DFT results

Ca₅Sn₂Bi (space group I4/mcm, tetragonal); r2SCAN+rVV10; largest atomic moment 0.05 μB; magnetisation 0.00 T
Ba₂YNiPO₃ (space group P4/nmm, tetragonal); r2SCAN meta-GGA; density 5.59 g/cm³; energy above competing phases 59 meV/atom; cohesive energy 5.59 eV/atom; states at Fermi level 0.17 per eV per atom
BaIn4 (space group I4/mmm); r2SCAN meta-GGA; mean energy of a set of vacancies 0.79 eV
K₂PdS₂ (space group Immm, orthorhombic); r2SCAN meta-GGA; mean surface energy of the equilibrium shape 0.43 J/m²; share of the equilibrium shape on its main form of face 54 %; flatness of the equilibrium shape 1.22; elongation of the equilibrium shape 1.736; sphericity of the equilibrium shape 0.87; formation energy of a 5 nm particle -0.992 eV per atom
Y₂ZnS₄ (space group Pnma, orthorhombic); r2SCAN meta-GGA; formation energy -1.98 eV per atom
NbBO4 (space group I-4); HSE06 hybrid DFT; calculated band gap 6.07 eV
pyrochlore lanthanum stannate; r2SCAN meta-GGA; volume 14.0 Å³ per atom
NaGaTe₂ (space group I4/mcm, tetragonal); r2SCAN meta-GGA; density 4.96 g/cm³; energy above competing phases 8 meV/atom; cohesive energy 2.83 eV/atom